an SnS-type monolayer of GeS, at +4% strain along the armchair axis with the other axis held, in a form with the cell's two metals shifted opposite ways, on the polar form's lattice | LDA (remark: not checked against measurements) | energy relative to the polar form 138.43 meV per 4-atom cell
two-dimensional GeSe monolayer with the SnS-type lattice, at +2% strain along the zigzag axis with the other axis held, in a form with the cell's two metals shifted opposite ways, on the polar form's lattice | r2SCAN+rVV10 (remark: not checked against measurements) | energy relative to the polar form 210.16 meV per 4-atom cell